compound & case & method & remark & result \\
\hline
Mg on Ga's site near the interface of amorphous SiO₂ on amorphous InGaZnO₄ (model 2) & in the amorphous InGaZnO₄, 3.9 Å away from interface 1 & hybrid DFT (HSE06) & one site in one model; a metastable level; this method missed its lab check & +1/0 CTL referenced to the VBM of amorphous InGaZnO₄ 1.71 eV; 0/-1 CTL referenced to the VBM of amorphous InGaZnO₄ 1.06 eV \\
V_O near the a-Al₂O₃/a-InGaZnO₄ interface & 3.9 Å deep in the a-InGaZnO₄ layer measured from interface 2, bonded to 3 Ga and 1 Zn & hybrid DFT (HSE06) & one site in one model; one charge is only metastable; the glass itself may hold the carrier; an unsure charge correction; this method missed its lab check & +1/0 CTL referenced to the VBM of amorphous InGaZnO₄ 2.67 eV; CTL (+1/0) depth below the a-InGaZnO₄ CBM -0.05 eV; +1/0 CTL referenced to the VBM of amorphous Al₂O₃ 2.58 eV; CTL (+1/0) depth below the a-Al₂O₃ CBM 2.86 eV \\